rock-salt calcium oxide (#225), geometry optimized with r2SCAN / G0W0 and the Bethe-Salpeter equation, for the lowest exciton, which may be dark or indirect (remark: estimated for the indirect exciton, with the direct one at 6.37 eV) / calculated E_g (optical): 5.92 eV; vs experimental value: band gap = 7.0 eV (NaCl type, approximate value)
CsBi3Se5 (#62), structure from r2SCAN with the rVV10 vdW correction / G0W0 and the Wannier-Mott model, for the lowest exciton, which may be dark or indirect (remark: estimated for the indirect exciton, with the direct one at 1.75 eV, and with the binding by the Wannier–Mott model) / calculated E_g (optical): 1.60 eV